Simulation summary

DFT-HSE06 predicts that the Ga(Si)–H(i) pair in quartz (silica) (P3_221) (charge +1, spin 1/2, about C1 symmetry, nucleus: O with 2 Si at 1.58 to 1.64 Å, 2.56 Å from the atom with the most spin) (remark: HSE06, which gave the structure, may spread the hole too far) has a ¹⁷O principal hyperfine coupling constant (smallest in magnitude) of 8.00 MHz, an intermediate-magnitude principal value of the ¹⁷O hyperfine tensor of 8.28 MHz, a largest-magnitude principal value of the ¹⁷O hyperfine tensor of -24.9 MHz and a core contribution to the ¹⁷O Fermi contact term of 9.01 MHz.
ωB97X-D3(BJ) gives the insertion B(CH3)3(g) + SiH2(g) → CH3B(CH3)SiH2CH3(g) a d(B-C) for the reacting bond of reactant 1 of 1.58 Å, a Mayer bond index for the B-C bond that reacts in the first reactant of 1.19 and an atomic charge of B in the first reactant from Hirshfeld population analysis of 0.20 e.
DFT (LDA) gives antipolar orthorhombic (Pbca) ZrO2 with Ti on 6.25% of the cation sites (clamped to the polar phase's (001) plane at -1% biaxial strain, in its own lowest orientation, one quasi-random Zr30Ti2O64 cell) (remark: not checked against measurements) a min(apc, bpc, cpc) of 4.945 Å, an intermediate-length cell edge in the pseudocubic setting of 5.038 Å and a longest cell edge in the pseudocubic setting of 5.149 Å.
r2SCAN on r2SCAN+rVV10 geometries predicts that intact adsorbed acetic acid on amorphous Al2O3 with 7.2 F per nm² (coverage 0.90 per nm²) (remark: one small patch, and a learned potential made the glass; the surface is metastable, as it has a lower form) has a ΔE_vac (adsorbate-covered minus adsorbate-free surface) of -1.33 eV.
HSE06//r2SCAN+rVV10 gives the reaction HF(g) → F(surface) + 1/2 H2(g) on initially unpassivated, dimerized silicon (100) in the buckled p(2×2) structure, after adsorbing 3.4 fluorine atoms per nm² (1.18 nm² supercell) (remark: r2SCAN+rVV10 missed its lab check on metals) an avg. reaction energy, zero to current coverage of -1.87 eV.
DD-RSH-CAM predicts that Y on Si's site in zinc-blende GeSi (F-43m) (remark: not converged with the cell's size; a charge may not be stable; this method missed its lab check) has an ε(0/+1) − Ev of 0.23 eV, a donor ionization energy (0/+1) of 0.78 eV, an acceptor ionization energy (−1/0) of 0.31 eV and an Ec − ε(−1/0) of 0.69 eV.
HISS predicts that a dangling bond on a twofold-coordinated N atom (two Si neighbors) close to the SiO2/Si3N4 interface (4.9 Å into the amorphous Si3N4 from interface 1, total charge 0, reaction: N-H → bare N + H on a nearby anion) (remark: one path at one site in one model; not checked against measurements) has a ΔE‡ (forward) of 2.27 eV, a barrier height for the reverse reaction of 0.44 eV and an energy of reaction (final minus initial state) of 1.83 eV.
DFT-r2SCAN predicts that zirconium diboride (ZrB2) (P6/mmm) (AlB2 structure, sheared on the (10-10) plane in the [-12-10] direction, all other stresses zero) has a shear-induced dilatation at 19.2% shear strain of 3.7 % and a shear-induced dilatation at 21% shear strain of 4.9 %.
DFT-r2SCAN predicts that an oxygen vacancy near the a-Al2O3/β-Ga2O3(-201) interface (6.0 Å into the β-Ga2O3 from interface 1, total charge 0, reaction: the O vacancy + H2 → 2 H on its cations) (remark: one path at one site in one model; only H's modes are counted, with one too many at the saddle; not checked against measurements) has a ZPE correction to Ea,fwd with ordinary hydrogen (protium) of 0.014 eV, a zero-point energy of the transition state minus that of the reactant state, with deuterium of 0.010 eV, a ZPVE correction to the reverse reaction barrier with H of -0.019 eV, a ΔE_ZPE,rev (D) of -0.013 eV, a ZPE correction to the reaction energy (H) of 0.033 eV and a ZPE correction to the reaction energy (D) of 0.024 eV.
detailed balance with unit sticking on r2SCAN+rVV10//rev-vdW-DF2 predicts that BH2OC(CH3)(CHC(CH3)(O)) adsorbed on Mo(110) (remark: the same calculation in rev-vdW-DF2 missed its lab check on binding energies) has a desorption rate constant at 200 °C, log10(k/s⁻¹) of -22.0, a desorption rate constant at 300 °C, log10(k/s⁻¹) of -14.6 and a desorption rate constant at 400 °C, log10(k/s⁻¹) of -9.5.
optB88-vdW//rev-vdW-DF2 gives the surface reaction CH3CH(CH2)NC(CH3)NC(CH2)CH2_ads → CH3C(N)NC(CH2)CH2_ads + CH3CHCH2_ads over Cu(111) (remark: the same calculation in rev-vdW-DF2 missed its lab check) an Ea from the adsorbed reactant of 1.27 eV.
rev-vdW-DF2//PBE0-D3(BJ) gives the gas-phase reaction Al(N(CH3)2)2(MeCp) → AlH(N(CH3)2)(MeCp) + CH3NCH2 (remark: not checked against measurements) a ΔH_rxn at 298 K of 132.1 kJ mol⁻¹.
HSE06-D3(BJ)//r2SCAN+rVV10 gives the reaction Zr(TMEDA)* + 4 F* → Zr vacancy + ZrF4(TMEDA)(g) (TMEDA = tetramethylethylenediamine) at a top Zr atom (originally bonded to 6 F) on β-ZrF4(100) (1.54 nm² cell) (remark: not checked against measurements) an E_des of the etch product of 3.11 eV.
harmonic transition-state theory on rev-vdW-DF2 gives the elementary step AlH(CH3)2F* + * → Al(CH3)2F* + H* on RuAl(100) with Al termination (remark: this method missed its lab check on barriers; only an estimate, as no saddle converged) a log10 of the forward rate constant in s⁻¹ at 200 °C of 5.8, a log10 of the forward rate constant in s⁻¹ at 300 °C of 7.1, a log10 of the forward rate constant in s⁻¹ at 400 °C of 8.0 and a log10 of the reverse rate coefficient in s⁻¹ per surface site at 300 °C, for unit coverages of the reacting species of 9.7.
optB88-vdW//r2SCAN+rVV10 predicts that the reaction Ru(EtCp)2 → C14H17Ru* + H* (by C-H scission; Ru(EtCp)2 = bis(ethylcyclopentadienyl)ruthenium) at a full inhibitor layer of methoxytrimethylsilane (bound by SiMe3(OMe) → SiC4H11O* + ½ H2; 2.5 per nm²), less one molecule per cell, on bare Ru(0001) (1.57 nm² cell) (remark: not checked against measurements; a higher saddle may lie on the way) has an ETS relative to the separated reactants of 0.06 eV, a transition-state energy relative to the adsorbed state of 1.13 eV and a change in transition-state energy due to the inhibitor (inhibited − uninhibited, most favorable site on each) of 1.73 eV.
LAK on r2SCAN geometries predicts that a Zn atom (bonded to 4 O; 2.74 Å from the defect) at an O vacancy (charge +2; the missing O was bonded to 3 In and 1 Zn; nearest metals In at 2.5 Å, In at 2.5 Å, In at 2.6 Å, Zn at 2.7 Å and In at 3.3 Å) in amorphous In-Ga-Zn oxide (In:Ga:Zn = 10:1:1) (remark: such values missed their lab check; a learned potential made the glass) has a ⁶⁷Zn quadrupolar coupling constant C_Q of 30.2 MHz.
B2GP-PLYP-D3(BJ)//ωB97X-D3(BJ) gives the gas-phase electron-impact dissociative ionization e + SnH3Cl → SnH2Cl⁺ + H + 2e (remark: not checked against measurements) a thermochemical threshold at 0 K of 10.88 eV.
DFT-PBEsol gives the band of the bend of GeH bonded to three Ge (2 modes per cell) at the reacting site before the step SiH2Cl2(g) → SiHCl2* + H* (at two bonded surface atoms (bare Ge and bare Ge)) on Ge(110) covered with hydrogen except at the reacting site (1.4 nm² surface cell) an intensity-weighted average harmonic wavenumber of 545 cm-1.
DFT-PBEsol gives an In(Ta) center in theta-tantalum nitride (remark: not checked against measurements) a defect relaxation volume of 4.3 Å³, a strain derivative of the formation energy under tensile biaxial strain in the (001) plane of -130 meV/% and a slope of defect formation energy vs. axial tensile strain, uniaxial stress in the [100] direction of -46 meV/%.
DLPNO-CCSD(T)/CBS//B3LYP-D4 plus ωB97M-V/SMD solvation predicts that the H3PO4 + Si(OSiH3)3(NHSiH3) reaction leading to SiH3(NH2) + Si(OSiH3)3(OP(O)(OH)2) in an aqueous medium (un-ionized molecules at 1 M in pure water, without explicit solvation) (remark: checked against only a few measurements) has a free energy of reaction ΔGr (T = 25 °C) of -28.0 kJ mol⁻¹.
r2SCAN+rVV10 gives a free-standing (001) film of 12 cation layers cut from polar orthorhombic (Pca21) HfO2 (polar axis c, with 1 × (OH⁻ added on the positive face and H⁺ added on the negative face) per 26 Å² cell) (remark: not checked against measurements) an average cation Bader charge in cation layer 7 (counted from the positive polar surface) of 2.66 e, an average cation Bader charge in cation layer 8 (counted from the positive polar surface) of 2.66 e, an average cation Bader charge in cation layer 9 (counted from the positive polar surface) of 2.66 e, an average cation Bader charge in cation layer 10 (counted from the positive polar surface) of 2.66 e, an average cation Bader charge in cation layer 11 (counted from the positive polar surface) of 2.66 e and an average cation Bader charge in cation layer 12 (counted from the positive polar surface) of 2.62 e.
ωB97M-V//ωB97X-D3(BJ) gives the gas-phase dissociative ionization e⁻ + Mo(NtBu)2(NH2) → Mo(NtBu)(NH2) + NtBu⁺ (rearranged) + 2 e⁻ (remark: not checked against measurements) a thermochemical threshold at 0 K of 10.65 eV.
DFT-PBEsol gives wurtzite-type Al0.67Sc0.33N doped with magnesium on 8.33% of the cation sites and oxygen on 8.33% of the anion sites (unstressed, one Al28Sc16Mg4N44O4 SQS, uniform polarity inversion across the flat-layer hexagonal state) (remark: the same calculation in r2SCAN+rVV10 missed its lab check; real films switch at far lower fields) a forward intrinsic coercive field (maximum-slope estimate from the switching path) of 7.0 MV/cm and an intrinsic coercive field from max. dE/dP along the path, backward switching of 7.3 MV/cm.
DFT-r2SCAN predicts that the Al(Zr)–F(O) pair in ordered Hf0.5Zr0.5O2 (Pc) (polar orthorhombic phase, Hf and Zr in alternate (001) planes, charge 0, on the O site with 2 Zr at 2.04 to 2.16 Å and 1 Hf at 2.13 Å, atom: Hf with 6 O at 2.01 to 2.19 Å and 1 F at 2.39 Å, 2.4 Å from the defect) has a ground-state partial charge on hafnium from Bader analysis of 2.66 e and a change in Hf Bader charge relative to the perfect crystal of 0.00 e.